First-principles data

| formula | system | method | remark | result |
|---|---|---|---|---|
| amorphous SiO₂/amorphous InGaZnO₄ heterostructure | Si atom (bonded to 1 F at 1.58 Å and 3 O at 1.58 to 1.66 Å; bonded to the added F; 1.5 Å into the amorphous SiO2 from the interface) at an O vacancy with added F (charge +1; 2.1 Å into the amorphous SiO2 from the interface) in a stack | HSE06 ΔSCF | atoms' shifts narrowly missed their lab check; one small model of the interface; includes a wider rearrangement of the stack; atoms move off their sites; the frozen core made Si's shifts 12% too large in test molecules | core-level Si 2p binding-energy shift (relative to the mean line inside the amorphous SiO2 without the defect) 0.39 eV |
| N at the Ir Σ11 (113) symmetric tilt GB with [1-10] tilt axis (fcc) | solute concentration at the boundary of 1 atom/0.86 nm² | RPBE | the same calculation in r2SCAN missed its lab check | segregation energy from an interstitial site in bulk Ir (negative if bound) (most stable site) -0.43 eV |
| low-density amorphous InGaZnO₄ (4.75 g/cm³) | Zn atom (bonded to 5 O; 3.52 Å from the defect) at interstitial H (charge -1; as H on metal; nearest metals Ga at 1.6 Å, Ga at 3.3 Å, Zn at 3.5 Å, Zn at 3.5 Å and Ga at 3.6 Å) | HSE06 on r²SCAN geometries | such values missed their lab check; a learned potential made the glass; usually not the lowest form at this charge; includes a lasting rearrangement of the glass | quadrupole coupling C_Q of ⁶⁷Zn 16.8 MHz |
| gaseous PMe2(NEt2) | name: (diethylamino)dimethylphosphine | B2GP-PLYP-D3(BJ)//ωB97X-D3(BJ) | not checked against measurements | vertical ionization energy 7.94 eV; adiabatic ionization energy 6.91 eV |